We ran DFT (r2SCAN) on TlLaBr6 (R3) and found that its calculated minimum direct energy gap is 2.16 eV.
We ran DFT (r2SCAN) on CaLuIr4B4 (F222) and found that its volume is 14.5 Å^3/atom.
When YbLuGa4 (Pmmn) is calculated with DFT (r2SCAN), the calculated bandgap is 0.00 eV.
We ran DFT (r2SCAN) on EuIn (Pm-3m) and found that its volumetric mass density is 7.24 g/cm3, its energy relative to the most stable decomposition products is 15 meV/atom, its cohesive energy of the solid is 2.88 eV per atom and its density of states at the Fermi level is 0.90 per eV per atom.
When C5H2NBrCl4 (P1) (spin polarization neglected) is calculated with r2SCAN+D4, the volumetric mass density is 2.03 g/cm3.
When Rb2PaF7 (C2/c) is calculated with DFT (r2SCAN), the heat of formation is -3.77 eV per atom.
When Zn3VSiN5 (P1) is calculated with an optimally tuned hybrid (PBE-based), the optimally tuned short-range exact-exchange fraction is 22.9 % and the spread Ω of the Wannier function used in the optimal tuning is 1.46 Å².
When Ti2GeC MAX phase is calculated with the RPA on formation and cohesion (on PBEsol's orbitals) (remark: from hcp Ti), the RPA formation energy is -0.85 eV per atom.
When SO2 (Aea2) is calculated with hybrid DFT (HSE06), the calculated bandgap is 4.09 eV.
When K4Co2Ta2O11 (R-3m) is calculated with r2SCAN+U, the volumetric mass density is 4.95 g/cm3.
When iridarsenite (IrAs2) (P21/c) is calculated with hybrid DFT (HSE06), the calculated bandgap is 1.31 eV. In experiments on it, the optical gap is 1.0 eV (300 K, direct, approximate).
We ran r2SCAN+U on FeMoO4·H2O (C2/c) and found that its volumetric mass density is 3.50 g/cm3.